{"compound": "am-InGaZnO4", "system": "O atom (bonded to 1 In, 2 Ga and 1 Zn; 2.73 Å from the defect) at an O vacancy holding two H (charge 0; as two H on metals; the missing O was bonded to 2 In, 1 Ga and 1 Zn; nearest metals In at 2.1 Å, Zn at 2.2 Å, Ga at 2.3 Å, In at 2.6 Å and Zn at 3.0 Å)", "method": "r2SCAN meta-GGA", "remark": "such values missed their lab check; a learned potential made the glass", "quadrupole coupling C_Q of ¹⁷O [MHz]": -2.97, "field-gradient asymmetry η": 0.70}